amorphous Si3N4 with 4.3 NH2 and 4.3 NH per nm², reaction C3H4F3S* → C3H3F3 + S* + H* at a full inhibitor layer of CF3C2H4SH (bound by CF3C2H4SH + NH2* → C3H4SF3* + NH3; 3.4 per nm²), 1.16 nm² cell
functional: transition-state theory on ωB97M-V//r2SCAN+rVV10
remark: r2SCAN+rVV10 missed its lab check on layers' densities and losses; its edge-sharing tetrahedra may be unusually reactive; one patch of a glass that a learned potential made; the loss may only thin the layer; the slab has a lower form
log10 of the net rate per site in s⁻¹, ignoring competing reactions (150 °C): -13.6
log10 of the net rate per site in s⁻¹, ignoring competing reactions (250 °C): -8.5
log10 of the net rate per site in s⁻¹, ignoring competing reactions (350 °C): -5.0
log10 of the net rate per site in s⁻¹, ignoring competing reactions (450 °C): -2.5

W (110), bare, reaction Hf(NMe2)4 → C8H23HfN4* + H* (by C-H scission; Hf(NMe2)4 = tetrakis(dimethylamido)hafnium) at a full inhibitor layer of trimethylamine (bound by NMe3 → C3H8N* + ½ H2; 3.4 per nm²), 1.48 nm² cell, gas at 10 Pa
functional: transition-state theory on rev-vdW-DF2//r2SCAN+rVV10
remark: not checked against measurements; an unconfirmed saddle; assumes that the H is carried off; the inhibitors move aside, over an unknown barrier; with estimated vibrations
log10 of the net rate per site in s⁻¹, ignoring competing reactions (150 °C): -11.1
log10 of the net rate per site in s⁻¹, ignoring competing reactions (250 °C): -10.3
log10 of the net rate per site in s⁻¹, ignoring competing reactions (350 °C): -9.7

dried amorphous SiO2, with strained, exposed Si and 1.4 free OH per nm², reaction BCl3 → BCl2* + Cl* (opening one of the surface's Si-O bonds), 1.45 nm² cell, gas at 10 Pa
functional: transition-state theory on HSE06-D3(BJ)//r2SCAN+rVV10
remark: r2SCAN+rVV10 missed its lab check on sticking probabilities; one patch of a glass that a learned potential made; the product can fall back, so it assumes a further step that takes 1 s; the slab has a lower form
log10 of the net rate per site in s⁻¹, ignoring competing reactions (150 °C): 3.5
log10 of the net rate per site in s⁻¹, ignoring competing reactions (250 °C): 3.0
log10 of the net rate per site in s⁻¹, ignoring competing reactions (350 °C): 1.6
log10 of the net rate per site in s⁻¹, ignoring competing reactions (450 °C): -0.2

Cu (111), bare, reaction Ru(EtCp)(NC4H4) → C11H12NRu* + H* (by C-H scission; Ru(EtCp)(NC4H4) = (ethylcyclopentadienyl)(pyrrolyl)ruthenium), 0.88 nm² cell, gas at 10 Pa
functional: transition-state theory on r2SCAN+rVV10
remark: this method missed its lab check on sticking probabilities; a lower, reacted state exists; assumes that the H is carried off; crowded by its periodic images; with estimated vibrations
log10 of the net rate per site in s⁻¹, ignoring competing reactions (150 °C): -2.7
log10 of the net rate per site in s⁻¹, ignoring competing reactions (250 °C): 0.4
log10 of the net rate per site in s⁻¹, ignoring competing reactions (350 °C): 0.9
log10 of the net rate per site in s⁻¹, ignoring competing reactions (450 °C): 0.8

surface-chlorinated (-111)-oriented monoclinic HfO2 carrying 2.3 terminally bound and 6.9 bridge-bonded Cl per nm², reaction Cl* + BuSH → SBu* + HCl (BuSH = butanethiol), 1.31 nm² cell, gas at 10 Pa
functional: transition-state theory on rev-vdW-DF2//r2SCAN+rVV10
remark: this method missed its lab check on sticking probabilities; includes the strain of a crowded layer
log10 of the net rate per site in s⁻¹, ignoring competing reactions (150 °C): -16.3
log10 of the net rate per site in s⁻¹, ignoring competing reactions (250 °C): -13.5
log10 of the net rate per site in s⁻¹, ignoring competing reactions (350 °C): -11.6
log10 of the net rate per site in s⁻¹, ignoring competing reactions (450 °C): -10.2

amorphous Al2O3 with 7.2 OH per nm², carrying the product of MoCl5 → MoCl4* + Cl* (with one of the surface's O pulled off it and onto the Mo in the product's settled form, so that the unit has no bond to the surface), reaction MoOCl4* + H2 → MoHOCl3* + HCl, 1.11 nm² cell, gas at 10 Pa
functional: transition-state theory on r2SCAN+rVV10
remark: not checked against measurements; one patch of a glass that a learned potential made; the precursor's own reaction is doubtful; the slab has a lower form
log10 of the net rate per site in s⁻¹, ignoring competing reactions (150 °C): -10.3
log10 of the net rate per site in s⁻¹, ignoring competing reactions (250 °C): -7.5
log10 of the net rate per site in s⁻¹, ignoring competing reactions (350 °C): -5.7
log10 of the net rate per site in s⁻¹, ignoring competing reactions (450 °C): -4.5

Ru (0001), bare, reaction Ti(NMe2)4 → C8H23N4Ti* + H* (by C-H scission; Ti(NMe2)4 = tetrakis(dimethylamido)titanium) at a full inhibitor layer of aniline (bound by aniline → C6H6N* + ½ H2; 1.9 per nm²), less one molecule per cell,, 1.57 nm² cell, gas at 10 Pa
functional: transition-state theory on rev-vdW-DF2//r2SCAN+rVV10
remark: not checked against measurements; with estimated vibrations
log10 of the net rate per site in s⁻¹, ignoring competing reactions (150 °C): 4.2
log10 of the net rate per site in s⁻¹, ignoring competing reactions (250 °C): 4.2
log10 of the net rate per site in s⁻¹, ignoring competing reactions (350 °C): 4.1

pristine TiN(100), reaction C6H6N* + H2 → aniline + H* at a full inhibitor layer of aniline (bound by aniline → C6H6N* + ½ H2; 4.5 per nm²), 1.78 nm² cell, gas at 10 Pa
functional: transition-state theory on r2SCAN+rVV10
remark: this method missed its lab check on layers' densities and losses
log10 of the net rate per site in s⁻¹, ignoring competing reactions (150 °C): -12.3
log10 of the net rate per site in s⁻¹, ignoring competing reactions (250 °C): -8.4
log10 of the net rate per site in s⁻¹, ignoring competing reactions (350 °C): -5.8
log10 of the net rate per site in s⁻¹, ignoring competing reactions (450 °C): -4.0

Mo (110), bare, reaction [C5H7O2]* + MoCp2H2 → H* + [C5H7O2]MoH(C5H5)2* (MoCp2H2 = bis(cyclopentadienyl)dihydridomolybdenum) at a full inhibitor layer of acetylacetone (enol) (bound by Hacac → C5H7O2* + ½ H2; 3.3 per nm²), less one molecule per cell,, 1.54 nm² cell, gas at 10 Pa
functional: transition-state theory on rev-vdW-DF2//r2SCAN+rVV10
remark: not checked against measurements; from a constrained structure, not a true saddle; the final products' energy is unknown; with estimated vibrations
log10 of the net rate per site in s⁻¹, ignoring competing reactions (150 °C): -52.3
log10 of the net rate per site in s⁻¹, ignoring competing reactions (250 °C): -42.5
log10 of the net rate per site in s⁻¹, ignoring competing reactions (350 °C): -35.9

non-crystalline Ta2O5 with 4.7 surface OH groups per square nanometer, reaction O-H* + Mo(NMe2)4 → O-Mo(NMe2)3* + HNMe2 (with further changes of bonds; Mo(NMe2)4 = tetrakis(dimethylamido)molybdenum), 1.27 nm² cell, gas at 10 Pa
functional: transition-state theory on HSE06-D3(BJ)//r2SCAN+rVV10
remark: r2SCAN+rVV10 missed its lab check on sticking probabilities; a spin crossing wasn't calculated; its electronic state is in doubt; one patch of a glass that a learned potential made; other bonds change too; the path was followed in a higher electronic state; the slab has a lower form; with estimated vibrations
log10 of the net rate per site in s⁻¹, ignoring competing reactions (150 °C): 1.7
log10 of the net rate per site in s⁻¹, ignoring competing reactions (250 °C): 1.1
log10 of the net rate per site in s⁻¹, ignoring competing reactions (350 °C): 0.7
log10 of the net rate per site in s⁻¹, ignoring competing reactions (450 °C): 0.4

hydroxylated m-ZrO2(-111) with 4.5 bridging OH/nm², reaction O-H* + Hf(NMe2)4 → O-Hf(NMe2)3* + HNMe2 (Hf(NMe2)4 = tetrakis(dimethylamido)hafnium) at a full inhibitor layer of butanal (bound by butanal + H* → C4H9O*; 3.0 per nm²), 1.33 nm² cell, gas at 10 Pa
functional: transition-state theory on r2SCAN+rVV10
remark: not checked against measurements; an unconfirmed saddle; the separated products may be too high; with estimated vibrations
log10 of the net rate per site in s⁻¹, ignoring competing reactions (150 °C): -10.9
log10 of the net rate per site in s⁻¹, ignoring competing reactions (250 °C): -10.2
log10 of the net rate per site in s⁻¹, ignoring competing reactions (350 °C): -9.8